Calculated properties

Formula  System  Theory  Remark  ⁶⁷Zn quadrupole coupling C_Q (eQV_zz/h) [MHz]  EFG asymmetry parameter η
low-density a-InGaZnO4 model with ρ = 4.75 g·cm⁻³  Zn atom (bonded to 3 O; 3.97 Å from the defect) at an O vacancy holding one H (charge +1; as H on metal; the missing O was bonded to 2 Ga and 1 Zn; nearest metals Zn at 2.0 Å, Ga at 2.5 Å, Ga at 3.3 Å, In at 3.6 Å and In at 3.7 Å)  r2SCAN meta-GGA  such values missed their lab check; a learned potential made the glass; includes a lasting rearrangement of the glass  49.3  0.30